a single W adatom on Cu(100) with Al in a quarter of its top layer
functional: RPBE
remark: not checked against measurements; the adatom is metastable, as it's lower once it enters or rearranges the surface; functionals disagree on its spin; the added element's arrangement is assumed
hopping diffusion barrier in the easiest direction: 0.698 eV

single Mo adatom on a 1-ML pseudomorphic Al overlayer on Ru(0001)
functional: DFT-PBEsol
remark: not checked against measurements; functionals disagree on its spin; the added element's arrangement is assumed
hopping diffusion barrier in the easiest direction: 0.197 eV

single Co adatom on a 1-ML pseudomorphic Ta overlayer on Mo(110)
functional: RPBE
remark: not checked against measurements; functionals disagree on its spin; the added element's arrangement is assumed
hopping diffusion barrier in the easiest direction: 0.509 eV

single Mo adatom on Ta(110) with Zr in a quarter of its top layer
functional: RPBE
remark: not checked against measurements; the added element's arrangement is assumed
hopping diffusion barrier in the easiest direction: 1.348 eV